Ti₄Nb₄Al (Fmmm, no. 69) / r²SCAN / resistivity–mean free path product along the worst axis 31.1 ×10⁻¹⁶ Ω m²
La₃Au₂Ga₉ (Immm, no. 71) / r²SCAN / resistivity–mean free path product along the worst axis 27.8 ×10⁻¹⁶ Ω m²
VZn₂ (Cmcm, no. 63) / r²SCAN / resistivity–mean free path product along the worst axis 32.6 ×10⁻¹⁶ Ω m²
V₂Fe₃Pt₄ (C2/m, no. 12) / r²SCAN / resistivity–mean free path product along the worst axis 19.6 ×10⁻¹⁶ Ω m² / transport spin polarization Pt 10 %
Y2Pt8Sb (Amm2) / r²SCAN / resistivity–mean free path product along the worst axis 35.1 ×10⁻¹⁶ Ω m²
HfPd₅Pt₆ (P2/m, no. 10) / r²SCAN / resistivity–mean free path product along the worst axis 10.3 ×10⁻¹⁶ Ω m²
In₇Sn₃Bi₂ (P2/m, no. 10) / r²SCAN / resistivity–mean free path product along the worst axis 12.5 ×10⁻¹⁶ Ω m²
Sc₅Zn₄In (P4/mmm, no. 123) / r²SCAN / resistivity–mean free path product along the worst axis 37.9 ×10⁻¹⁶ Ω m²
ScIn₂S₄ (Imma, no. 74) / r²SCAN / resistivity–mean free path product along the worst axis 27.7 ×10⁻¹⁶ Ω m²
Eu₂Si (Pnma, no. 62) / r²SCAN / resistivity–mean free path product along the worst axis 191 ×10⁻¹⁶ Ω m² / transport spin polarization Pt 100 %
L10 VIr / r²SCAN / resistivity–mean free path product along the worst axis 9.79 ×10⁻¹⁶ Ω m²
Sc₂SnP (Cmcm, no. 63) / r²SCAN / resistivity–mean free path product along the worst axis 42.4 ×10⁻¹⁶ Ω m²
Sr₅Ag₂Ga (I4/mcm, no. 140) / r²SCAN / resistivity–mean free path product along the worst axis 36.6 ×10⁻¹⁶ Ω m² / transport spin polarization Pt 14 %
Rh₂VSn (I4/mmm, no. 139) / r²SCAN / resistivity–mean free path product along the worst axis 73.8 ×10⁻¹⁶ Ω m²
YGeBi (Cmcm, no. 63) / r2SCAN+rVV10 / resistivity–mean free path product along the worst axis 57.7 ×10⁻¹⁶ Ω m²
Mg₂IrIn₃ (P6₃/mmc, no. 194) / r²SCAN / resistivity–mean free path product along the worst axis 15.6 ×10⁻¹⁶ Ω m²
TiNi₄Ir (C2/m, no. 12) / r²SCAN / resistivity–mean free path product along the worst axis 14.6 ×10⁻¹⁶ Ω m² / transport spin polarization Pt 28 %
BaNi2In (Pmma) / r²SCAN / resistivity–mean free path product along the worst axis 17.6 ×10⁻¹⁶ Ω m²
Ni₅IrTe₁₂ (C2/m, no. 12) / r2SCAN+rVV10 / resistivity–mean free path product along the worst axis 39.6 ×10⁻¹⁶ Ω m²
CaY₃Ag₄ (P4/mmm, no. 123) / r²SCAN / resistivity–mean free path product along the worst axis 15.4 ×10⁻¹⁶ Ω m²
Pr₃Pd₆Sb₅ (Pmmn, no. 59) / r²SCAN / resistivity–mean free path product along the worst axis 36.9 ×10⁻¹⁶ Ω m²
Ba4PtGa4 (P42/nmc) / r²SCAN / resistivity–mean free path product along the worst axis 222 ×10⁻¹⁶ Ω m²
AgAu5 (Amm2) / r²SCAN / resistivity–mean free path product along the worst axis 10.7 ×10⁻¹⁶ Ω m²
CaY₂InO (P4/mmm, no. 123) / r²SCAN / resistivity–mean free path product along the worst axis 37.9 ×10⁻¹⁶ Ω m²
Bi₅Se₅S₂ (C2/m, no. 12) / r2SCAN+rVV10 / resistivity–mean free path product along the worst axis 128 ×10⁻¹⁶ Ω m²
FeRh5Ir6 (Immm) / r²SCAN / resistivity–mean free path product along the worst axis 11.8 ×10⁻¹⁶ Ω m²
FePt₂ (C2/m, no. 12) / r²SCAN / resistivity–mean free path product along the worst axis 16.6 ×10⁻¹⁶ Ω m² / transport spin polarization Pt 38 %
Li₇Ba₂ (R3̄m, no. 166) / r²SCAN / resistivity–mean free path product along the worst axis 36.3 ×10⁻¹⁶ Ω m²
Ti₄ZnSbN₂ (P6̄m2, no. 187) / r²SCAN / resistivity–mean free path product along the worst axis 46.7 ×10⁻¹⁶ Ω m²
Ti₂Ni₃PdAl₂ (P4̄m2, no. 115) / r²SCAN / resistivity–mean free path product along the worst axis 10.3 ×10⁻¹⁶ Ω m²
Ag₂Au₆Sn (C2/m, no. 12) / r²SCAN / resistivity–mean free path product along the worst axis 13.0 ×10⁻¹⁶ Ω m²
FeCo₇ (Cmmm, no. 65) / r²SCAN / resistivity–mean free path product along the worst axis 9.07 ×10⁻¹⁶ Ω m² / transport spin polarization Pt 59 %